Calculated properties

## Pa-3 ZnSe2(100) on I-42m Cu2CdSnTe4(001)
r2SCAN+rVV10 with HSE06 band edges results
valence band discontinuity ΔEv (positive if higher in ZnSe2): -0.405 eV
conduction band discontinuity ΔEc (positive if higher in ZnSe2): 0.735 eV

## zirconium triselenide (001)/KLaO2(10-14) junction
r2SCAN+rVV10 with HSE06 band edges results
valence band discontinuity ΔEv (positive if higher in ZrSe3): -0.181 eV
conduction band discontinuity ΔEc (positive if higher in ZrSe3): -4.36 eV

## potassium chloride (100)/tin disulfide (0001) junction
r2SCAN+rVV10 with HSE06 band edges results
valence band discontinuity ΔEv (positive if higher in KCl): 0.0874 eV
conduction band discontinuity ΔEc (positive if higher in KCl): 4.40 eV

## ScPtSb(110)/potassium chloride (100) junction, lattice match 3
r2SCAN+rVV10 with HSE06 band edges results
valence band discontinuity ΔEv (positive if higher in ScPtSb): 5.01 eV
conduction band discontinuity ΔEc (positive if higher in ScPtSb): -0.806 eV

## R-3m Sb2Te3(0001) on Pbcn AlTaO4(010)
r2SCAN+rVV10 with HSE06 band edges results
valence band discontinuity ΔEv (positive if higher in Sb2Te3): 2.62 eV
conduction band discontinuity ΔEc (positive if higher in Sb2Te3): -2.15 eV

## Fdd2 PdF4(100) on P42/mnm SnO2(101), fit 2
r2SCAN+rVV10 with HSE06 band edges results
valence band discontinuity ΔEv (positive if higher in PdF4): -0.294 eV
conduction band discontinuity ΔEc (positive if higher in PdF4): -0.191 eV

## Pnma SrCaSi(100) on Fd-3m Si(111)
r2SCAN+rVV10 with HSE06 band edges results
valence band discontinuity ΔEv (positive if higher in SrCaSi): -0.160 eV
conduction band discontinuity ΔEc (positive if higher in SrCaSi): -0.434 eV

## P63/mmc WSe2(0001) on Fdd2 Ag2O3(010)
r2SCAN+rVV10 with HSE06 band edges results
valence band discontinuity ΔEv (positive if higher in WSe2): 1.15 eV
conduction band discontinuity ΔEc (positive if higher in WSe2): 0.869 eV

## cubic carbon(110)/cadmium cyanamide (01-12) junction, lattice match 2
r2SCAN+rVV10 with HSE06 band edges results
valence band discontinuity ΔEv (positive if higher in C): 0.751 eV
conduction band discontinuity ΔEc (positive if higher in C): 2.46 eV

## P-3m1 Nd2O2Se(0001) on Pm-3m BaSnO3(100)
r2SCAN+rVV10 with HSE06 band edges results
remark: 4f levels left out
valence band discontinuity ΔEv (positive if higher in Nd2O2Se): 2.21 eV
conduction band discontinuity ΔEc (positive if higher in Nd2O2Se): 2.61 eV

## aluminum nitride (11-20)/cesium hexachlorostannate (100) junction
r2SCAN+rVV10 with HSE06 band edges results
valence band discontinuity ΔEv (positive if higher in AlN): 1.44 eV
conduction band discontinuity ΔEc (positive if higher in AlN): 3.17 eV

## R-3m RbSmSe2(10-11) on Pnma Sb2Se3(101)
r2SCAN+rVV10 with HSE06 band edges results
remark: 4f levels left out
valence band discontinuity ΔEv (positive if higher in RbSmSe2): -0.150 eV
conduction band discontinuity ΔEc (positive if higher in RbSmSe2): 1.02 eV

## neodymium oxide (0001)/hexagonal molybdenum disulfide (0001) junction
r2SCAN+rVV10 with HSE06 band edges results
remark: 4f levels left out
valence band discontinuity ΔEv (positive if higher in Nd2O3): -1.65 eV
conduction band discontinuity ΔEc (positive if higher in Nd2O3): 2.17 eV

## indium germanate (110)/Mg3P2O8(011) junction
r2SCAN+rVV10 with HSE06 band edges results
valence band discontinuity ΔEv (positive if higher in In2Ge2O7): 0.176 eV
conduction band discontinuity ΔEc (positive if higher in In2Ge2O7): -3.19 eV

## tellurium(10-10)/SrAs(10-10) junction
r2SCAN+rVV10 with HSE06 band edges results
valence band discontinuity ΔEv (positive if higher in Te): 0.354 eV
conduction band discontinuity ΔEc (positive if higher in Te): 0.194 eV

## zinc selenide (110)/potassium magnesium hydride (110) junction
r2SCAN+rVV10 with HSE06 band edges results
valence band discontinuity ΔEv (positive if higher in ZnSe): 1.41 eV
conduction band discontinuity ΔEc (positive if higher in ZnSe): 0.139 eV

## Cmc21 Bi2GeO5(100) on F-43m AlP(100)
r2SCAN+rVV10 with HSE06 band edges results
valence band discontinuity ΔEv (positive if higher in Bi2GeO5): -0.997 eV
conduction band discontinuity ΔEc (positive if higher in Bi2GeO5): 0.270 eV

## F-43m ZnS(110) on Fm-3m AgCl(110), fit 4
r2SCAN+rVV10 with HSE06 band edges results
valence band discontinuity ΔEv (positive if higher in ZnS): -0.448 eV
conduction band discontinuity ΔEc (positive if higher in ZnS): 0.597 eV

## zinc telluride (110)/Ga4GeO8(001) junction
r2SCAN+rVV10 with HSE06 band edges results
valence band discontinuity ΔEv (positive if higher in ZnTe): 3.16 eV
conduction band discontinuity ΔEc (positive if higher in ZnTe): 0.944 eV

## zinc aluminum telluride (100)/silicon(100) junction
r2SCAN+rVV10 with HSE06 band edges results
valence band discontinuity ΔEv (positive if higher in ZnAl2Te4): -0.284 eV
conduction band discontinuity ΔEc (positive if higher in ZnAl2Te4): 0.796 eV

## rhodium trifluoride (01-12)/indium borate (10-11) junction
r2SCAN+rVV10 with HSE06 band edges results
valence band discontinuity ΔEv (positive if higher in RhF3): 0.108 eV
conduction band discontinuity ΔEc (positive if higher in RhF3): -1.45 eV

## germanium(111)/zinc-blende boron nitride (110) junction, lattice match 2
r2SCAN+rVV10 with HSE06 band edges results
valence band discontinuity ΔEv (positive if higher in Ge): 2.85 eV
conduction band discontinuity ΔEc (positive if higher in Ge): -2.27 eV

## Ama2 Sr2GeSe4(100) on P42/nmc HfO2(100), fit 4
r2SCAN+rVV10 with HSE06 band edges results
valence band discontinuity ΔEv (positive if higher in Sr2GeSe4): 1.58 eV
conduction band discontinuity ΔEc (positive if higher in Sr2GeSe4): -2.09 eV

## sodium sulfide (111)/lead iodide (0001) [4H polytype] junction
r2SCAN+rVV10 with HSE06 band edges results
valence band discontinuity ΔEv (positive if higher in Na2S): 1.56 eV
conduction band discontinuity ΔEc (positive if higher in Na2S): 2.94 eV